[r2SCAN] In₅GaAs₂Sb₄ in No. 8: atomic volume = 31.8 Å^3/atom
[HSE06] VInF₃ in No. 221, Mo-for-vanadium substitution, 1 in every 6 substituted: computed energy separation between the highest filled and lowest empty states = 0.000 eV
[PBEsol] WAgCu, (100) film, about 11 Å thick, with Ru for the outermost Ag: work function Φ = 4.77 eV
[HSE06] ZrPdIn₂, thin film exposing the (001) face, film thickness ~10 Å, plane indexed on the ordered lattice: work function Φ = 4.10 eV